LAK on r²SCAN geometries gives MgZnO2 in space group Pmc2₁ with 3.12% Hf substitution on the Zn sublattice, 6.6×10²⁰ cm⁻³ (non-SOC calculation, ordered alloy host at its undoped r2SCAN lattice constants, periodic neutral impurity array) (remark: not checked against measurements) a valence band edge shift due to doping (lowest split component) of -0.036 eV, a Bloch spectral weight of the lowest level of the split VBM of 13 %, an Ev(doped) − Ev(undoped) for the second-lowest sublevel of the split edge of 0.007 eV and a SW of the 2nd-lowest VBM sublevel of 68 %.